Simulation summary

## SrYCr2O8 (I-4m2, No. 119)
HSE06 results
maximum spin magnetic moment on a single atom: 0.800 Bohr magnetons

## ZrIn3 (I4/mmm, No. 139), H(i)^0 defect, simulation box of 36 atoms
HISS results
mean density of states in a window of roughly ±0.4 eV centred on E_F: 0.257 states/eV per atom

## NaAlSe2(110) surface (I-42d, No. 122), 11.7 Å thin film
r²SCAN results
electron affinity χ: 2.58 eV

## NbW3Se6Te2 (P3m1), neutral W-on-Te antisite (site 2 of 2), 36-atom cell
LDA results
mean density of states in a window of roughly ±0.4 eV centred on E_F: 0.323 states/eV per atom

## BaCuBi(11-20) surface (P-6m2, No. 187), 11.6 Å thin film
HISS results
remark: doubtful: it includes the strain energy of another functional's geometry
E_surf: 0.64 J m-2

## HfTaMn2 (P4/mmm), (110) surface, 4.3 Å film
BEEF-vdW results
mean density of states in a window of roughly ±0.2 eV centred on E_F: 1.295 states/eV per atom
spin polarization near the Fermi level: -42.23 %
maximum spin magnetic moment on a single atom: 1.783 Bohr magnetons

## Pd2In(110) surface (C2/m, No. 12), 11.1 Å thin film
PBEsol results
electron work function: 4.45 eV

## Y2ZnIn (P4/mmm, No. 123)
PBEsol results
E_f: -0.47 eV per atom

## Ca2AuN(110) surface (Cmcm, No. 63), 10.3 Å thin film
r2SCAN+D4 results
electron affinity χ: 2.40 eV

## Pd8Al7Ir (P1, No. 1), distant dopant pair
r²SCAN results
shortest Ir–Ir distance: 4.872 Å

## Sc2ZrIn (I-4m2), (100) surface, 4.3 Å film
PBEsol results
mean density of states in a window of roughly ±0.2 eV centred on E_F: 1.647 states/eV per atom

## NbPd(101) surface (P4/mmm, No. 123), 9.2 Å thin film
r²SCAN results
electron work function: 4.62 eV

## AgBC4N4 (P-43m, No. 215), Ca(Ag) defect, sublattice concentration 1/4
PBEsol results
total spin moment m_s of the cell: 1 Bohr magnetons
maximum spin magnetic moment on a single atom: 0.078 Bohr magnetons

## KIrS2(11-20) surface (R-3m, No. 166), 7.4 Å thin film
PBEsol results
ionization potential (IP): 3.68 eV

## Mg7Sc7P2Se12 (P1, No. 1), distant dopant pair
r²SCAN results
mean density of states in a window of roughly ±0.4 eV centred on E_F: 0.485 states/eV per atom

## Pd3Ag5 (Cmmm), neutral Pd-on-Ag antisite (site 3 of 3), 32-atom cell
WC results
mean density of states in a window of roughly ±0.4 eV centred on E_F: 0.511 states/eV per atom

## Sr2Cu(010) surface (Pnma, No. 62), 8.6 Å thin film
PBEsol results
electron work function: 2.75 eV

## IrCoSi (P4/nmm, No. 129), Ru(Ir) defect, sublattice concentration 1/8
r²SCAN results
remark: doubtful: a missing or small moment may come from starting with too little spin, or none
mean density of states in a window of roughly ±0.4 eV centred on E_F: 1.017 states/eV per atom

## Hf2S (P63/mmc), Cu substituting for Hf, 1 in 16
optB88-vdW results
mean density of states in a window of roughly ±0.4 eV centred on E_F: 0.432 states/eV per atom

## NbRuPt2 (P4/mmm), Cu substituting for Pt, 6.25% Cu
PBEsol results
mean density of states in a window of roughly ±0.4 eV centred on E_F: 0.547 states/eV per atom

## Ir2SbAsS2 (P21, No. 4)
LDA results
remark: doubtful: it includes the strain energy of another functional's geometry
E_f: -0.63 eV per atom

## BaPdSn (P213)
PBEsol results
remark: without LO-TO splitting
top zone-centre optical mode: 213 1/cm

## Cu2ZnSnS4 (I-4, No. 82), P(Zn) defect, sublattice concentration 1/4
r²SCAN results
length of lattice vector a: 5.402 Å
unit cell dimension c: 11.03 Å
doped-site bond distance d_avg, averaged over the 4 nearest neighbours: 2.460 Å
volume change per atom: 1.358 %

## LaUAs2(110) surface (P4/mmm, No. 123), 5.9 Å thin film
PBEsol+SOC results
net spin moment: 0.61 μB/atom